Calculated properties

Compound; Case; Method; Remark; Initial-state In 1s core-level binding energy shift relative to the In average in the defect-free film [eV]; Initial-state contribution to the In 1s binding energy shift, referenced to the same atom with no defect present [eV]
low-density non-crystalline InGaZnO₄ (mass density 5.24 g/cm³); "In atom (bonded to 5 O; 3.74 Å from the defect) at an O vacancy (charge +2; the missing O was bonded to 2 Ga and 1 Zn; nearest metals Zn at 2.8 Å, Ga at 3.0 Å, Ga at 3.1 Å, Ga at 3.1 Å and Zn at 3.1 Å)"; r2SCAN; "not checked against measurements; a learned potential made the glass; includes a lasting rearrangement of the glass; without the cell's charged background, about 0.2 eV higher per unit of positive charge; with the core hole its sign may differ"; 0.03; -0.27
amorphous In-Ga-Zn oxide (In:Ga:Zn = 2:1:1); "In atom (bonded to 5 O; 2.83 Å from the defect) at interstitial H (charge +1; as a hydroxyl; nearest metals Zn at 2.2 Å, Ga at 2.4 Å, Zn at 2.4 Å, In at 2.6 Å and In at 2.8 Å)"; r2SCAN; "not checked against measurements; a learned potential made the glass; without the cell's charged background, about 0.2 eV higher per unit of positive charge; with the core hole its sign may differ"; 0.34; 0.14